Calculated properties

slab model of the orthorhombic Pbcn Hf0.5Zr0.5O2 (100) surface (free-standing, 8 cation layers), indexed on a 4.9 × 5.7 × 5.2 Å cell, Hf and Zr in alternate planes, bare
functional: PBEsol on r²SCAN+rVV10 geometries
remark: not checked against measurements
surface energy per unit area (mean of both faces): 1.86 J/m²
relative energy with the bulk monoclinic (P21/c) phase set to zero: 576.1 meV per cation
polymorph energy of the bulk from which the slab was cut, measured from the monoclinic (P21/c) bulk: 146.2 meV per cation
absolute value of the vacuum-level discontinuity across the film: 0.00 eV

slab model of the monoclinic ZrO2 (111) surface (P21/c, free-standing, 5 cation layers), with 4 × (O replaced by 2 F) on each face per 49 Å² cell
functional: one-shot HSE06 on r²SCAN+rVV10 orbitals and geometries
remark: not checked against measurements
surface energy per unit area (mean of both faces, relative to the crystal and free HF and H2O at 0 K): -0.78 J/m²
energy with respect to the bulk monoclinic (P21/c) phase and isolated HF and H2O molecules at 0 K: -241.4 meV per cation
formation energy of the F-substituted slab from the clean slab and HF with loss of H2O, per O replaced by 2 F (negative if favourable): -1.561 eV
ionisation energy minus that of the adsorbate-free film (taken from the bulk valence band edge, mean of both sides): 2.58 eV

Pca2_1 HfO2 (101) slab in vacuum (8 cation layers), polar axis c, with 2 H2O taken up on each face and 1 × (H⁺ taken off on the positive face and H⁺ added on the negative face) per 36 Å² cell
functional: r²SCAN on r²SCAN+rVV10 geometries
remark: not checked against measurements
surface energy per unit area (mean of both faces, relative to the crystal and free H2O at 0 K): 0.23 J/m²
energy with respect to the bulk monoclinic (P21/c) phase and isolated H2O at 0 K: 126.1 meV per cation
polymorph energy of the bulk from which the slab was cut, measured from the monoclinic (P21/c) bulk: 61.7 meV per cation
reaction energy per cell of the bare film taking up H2O (negative when exothermic): -8.503 eV